Computed values

r²SCAN gives CsRb7As2I2 (space group Pm) a mean nearest-neighbour distance of Cs of 3.676 Å and a mean nearest-neighbour distance of Rb of 3.432 Å.